Computed values

Q: What does HSE06 on r2SCAN geometries give for an In atom (bonded to 6 O; 3.51 Å from the defect) at an O vacancy holding one H (charge +1; as H on metal; the missing O was bonded to 4 In; nearest metals In at 2.0 Å, In at 2.2 Å, In at 2.3 Å, In at 2.6 Å and In at 3.6 Å) in amorphous indium gallium oxide with an atomic In:Ga ratio of 2:1 (remark: such values missed their lab check, which had only other elements; a learned potential made the glass)?
A: The ¹¹⁵In NQCC (C_Q) is -132 MHz.

Q: What does LAK on r2SCAN geometries give for an In atom (bonded to 5 O; 2.69 Å from the defect) at an O vacancy (charge +2; the missing O was bonded to 4 In; nearest metals In at 2.3 Å, In at 2.4 Å, In at 2.6 Å, In at 2.7 Å and Ga at 3.3 Å) in amorphous In-Ga-Zn oxide (In:Ga:Zn = 3:2:1) (remark: such values missed their lab check, which had only other elements; a learned potential made the glass; the structure isn't a minimum in HSE06; the sign means little, as η is near 1)?
A: The ¹¹⁵In NQCC (C_Q) is -276 MHz.

Task: estimate the r2SCAN with semicore states result for an In atom (bonded to 6 O at 2.08 to 2.26 Å) in amorphous indium zinc oxide with an atomic In:Zn ratio of 5:1 (defect-free, quenched sample 7) (remark: such values missed their lab check, which had only other elements; a learned potential made the glass).
Answer: ¹¹⁵In NQCC (C_Q) -176 MHz

Task: estimate the LAK on r2SCAN geometries result for an In atom (bonded to 5 O; to 6 O without the defect; 3.85 Å from the defect) at an O vacancy holding two H (charge +2; as one H on metal and a hydroxyl; the missing O was bonded to 3 In and 1 Ga; nearest metals Ga at 1.8 Å, In at 2.2 Å, In at 2.5 Å, In at 2.8 Å and In at 3.6 Å) in amorphous InGaZnO_x (In/Ga/Zn molar ratio 10/1/1) (remark: such values missed their lab check, which had only other elements; a learned potential made the glass; includes a lasting rearrangement of the glass; the sign means little, as η is near 1).
Answer: ¹¹⁵In NQCC (C_Q) 248 MHz

Task: estimate the LAK on r2SCAN geometries result for an In atom (bonded to 6 O at 2.10 to 2.25 Å) in amorphous In-Ga-Zn oxide (In:Ga:Zn = 2:3:1) (defect-free, quenched sample 3) (remark: such values missed their lab check, which had only other elements; a learned potential made the glass).
Answer: ¹¹⁵In NQCC (C_Q) -143 MHz

Task: estimate the LAK on r2SCAN geometries result for an In atom (bonded to 5 O; 3.33 Å from the defect) at an O vacancy (charge +2; the missing O was bonded to 3 In; nearest metals In at 2.0 Å, In at 2.3 Å, Zn at 3.3 Å, In at 3.3 Å and In at 3.6 Å) in amorphous indium zinc oxide with an atomic In:Zn ratio of 2:1 (remark: such values missed their lab check, which had only other elements; a learned potential made the glass; the structure isn't a minimum in HSE06; includes a lasting rearrangement of the glass).
Answer: ¹¹⁵In NQCC (C_Q) -203 MHz

Q: What does LAK on r2SCAN geometries give for an In atom (bonded to 6 O; 3.57 Å from the defect) at interstitial H (charge -1; as H on metal; nearest metals Ga at 1.6 Å, In at 2.3 Å, In at 3.0 Å, Ga at 3.4 Å and In at 3.5 Å) in amorphous indium gallium oxide with an atomic In:Ga ratio of 3:1 (remark: such values missed their lab check, which had only other elements; a learned potential made the glass; usually not the lowest form at this charge; includes a lasting rearrangement of the glass)?
A: The ¹¹⁵In NQCC (C_Q) is 187 MHz.

Q: What does HSE06 on r2SCAN geometries give for an In atom (bonded to 6 O; 3.94 Å from the defect) at an O vacancy (charge +2; the missing O was bonded to 1 In and 4 Zn; nearest metals Zn at 2.0 Å, Zn at 2.1 Å, Zn at 2.3 Å, In at 2.4 Å and Zn at 3.0 Å) in amorphous indium zinc oxide with an atomic In:Zn ratio of 1:3 (remark: such values missed their lab check, which had only other elements; a learned potential made the glass; includes a lasting rearrangement of the glass)?
A: The ¹¹⁵In NQCC (C_Q) is 106 MHz.

Q: What does LAK on r2SCAN geometries give for an In atom (bonded to 6 O at 2.13 to 2.25 Å) in am-In<sub>2</sub>O<sub>3</sub> (defect-free, quenched sample 6) (remark: such values missed their lab check, which had only other elements; a learned potential made the glass)?
A: The ¹¹⁵In NQCC (C_Q) is -155 MHz.

Task: estimate the r2SCAN result for an In atom (bonded to 6 O; 3.60 Å from the defect) at an O vacancy (charge 0; the missing O was bonded to 1 In and 2 Ga; nearest metals Ga at 1.1 Å, Ga at 1.7 Å, In at 2.6 Å, In at 3.0 Å and Zn at 3.3 Å) in amorphous InGaZnO_x (In/Ga/Zn molar ratio 2/1/1) (remark: such values missed their lab check, which had only other elements; a learned potential made the glass).
Answer: ¹¹⁵In NQCC (C_Q) -168 MHz and EFG tensor asymmetry 0.75

Q: What does LAK on r2SCAN geometries give for an In atom (with a share of the trapped electrons; neighbours O at 2.14, 2.16, 2.18 and 2.32 Å; nearest metal Ga at 2.58 Å; 4.2 Å from the defect) at interstitial H (charge -1; as a hydroxyl; nearest metals Zn at 2.5 Å, Ga at 2.5 Å, Zn at 2.6 Å, Ga at 2.7 Å and Zn at 2.8 Å) in amorphous InGaZnO_x (In/Ga/Zn molar ratio 1/1/2) (remark: such values missed their lab check, which had only other elements; a learned potential made the glass; metals trap two of the electrons, and in HSE06 such forms are almost never as stable as charge +1; includes a lasting rearrangement of the glass)?
A: The ¹¹⁵In NQCC (C_Q) is 249 MHz and the EFG tensor asymmetry is 0.75.

Task: estimate the r2SCAN result for an In atom (bonded to 5 O; 3.89 Å from the defect) at interstitial H (charge +1; as a hydroxyl; nearest metals Ga at 2.3 Å, Ga at 2.4 Å, Ga at 2.7 Å, Ga at 2.8 Å and In at 2.9 Å) in amorphous indium gallium oxide with an atomic In:Ga ratio of 1:1 (remark: such values missed their lab check, which had only other elements; a learned potential made the glass).
Answer: ¹¹⁵In NQCC (C_Q) 265 MHz and EFG tensor asymmetry 0.17

Q: What does r2SCAN give for an In atom (with a share of the trapped electrons; neighbours O at 2.09, 2.14, 2.15 and 2.20 Å; nearest metal In at 2.77 Å; 5.42 Å from the defect) at interstitial H (charge -1; as a hydroxyl; nearest metals Ga at 2.5 Å, Ga at 2.5 Å, In at 2.6 Å, In at 2.7 Å and In at 2.8 Å) in amorphous InGaZnO_x (In/Ga/Zn molar ratio 4/1/1) (remark: such values missed their lab check, which had only other elements; a learned potential made the glass; the structure isn't a minimum in HSE06; metals trap two of the electrons, and in HSE06 such forms are almost never as stable as charge +1)?
A: The ¹¹⁵In NQCC (C_Q) is 312 MHz and the EFG tensor asymmetry is 0.38.

Q: What does HSE06 on r2SCAN geometries give for an In atom (bonded to 5 O and 1 H; to 6 O without the defect; 1.84 Å from the defect) at an O vacancy with one H 2.7 Å away (charge -1; as H on metal; the missing O was bonded to 1 In and 3 Zn; the metals nearest to the vacant site are Zn at 1.6 Å, Zn at 1.8 Å, In at 2.0 Å, Zn at 2.2 Å and Zn at 3.1 Å) in amorphous InGaZnO_x (In/Ga/Zn molar ratio 5/1/6) (remark: such values missed their lab check, which had only other elements; a learned potential made the glass; it may ionize in a larger cell; metals trap two of the electrons, and in HSE06 such forms are almost never as stable as charge +1)?
A: The ¹¹⁵In NQCC (C_Q) is 119 MHz.

Task: estimate the LAK on r2SCAN geometries result for an In atom (bonded to 5 O; 3.31 Å from the defect) at interstitial H (charge -1; as a hydroxyl; nearest metals In at 2.5 Å, In at 2.6 Å, In at 2.8 Å, In at 2.9 Å and In at 3.3 Å) in amorphous In-Zn oxide (In:Zn = 1:2) (remark: such values missed their lab check, which had only other elements; a learned potential made the glass; metals trap two of the electrons, and in HSE06 such forms are almost never as stable as charge +1; includes a lasting rearrangement of the glass).
Answer: ¹¹⁵In NQCC (C_Q) 298 MHz

Q: What does HSE06 on r2SCAN geometries give for an In atom (bonded to 6 O; 3.63 Å from the defect) at an O vacancy holding two H (charge 0; as two H on metals; the missing O was bonded to 1 In, 1 Ga and 1 Zn; nearest metals Ga at 1.7 Å, Zn at 2.0 Å, In at 2.6 Å, Zn at 3.0 Å and In at 3.6 Å) in amorphous InGaZnO4 of low density (5.24 g/cm³) (remark: such values missed their lab check, which had only other elements; a learned potential made the glass; includes a lasting rearrangement of the glass)?
A: The ¹¹⁵In NQCC (C_Q) is 204 MHz.